Simulation summary

Crystal	Space group	System	Functional	Remark	Equilibrium E$_a$ for Ru-vacancy-assisted diffusion from the ground-state site, Ru-rich [eV]	Ru-rich equilibrium activation enthalpy of diffusion via V_Al, with its most stable site as the zero of energy [eV]	Al-rich equilibrium activation enthalpy of diffusion via V_Ru, with its most stable site as the zero of energy [eV]	Equilibrium E$_a$ for Al-vacancy-assisted diffusion from the ground-state site, Al-rich [eV]
ruthenium aluminide (RuAl)	Pm$\bar{3}$m	chromium impurity atoms dissolved, rich limits from the elemental reference phases or the onset of spontaneous vacancy formation, neglecting secondary compound phases	optB86b-vdW on r²SCAN geometries	the same calculation in r2SCAN missed its lab check; this route is in doubt	4.89	5.80	2.53	8.47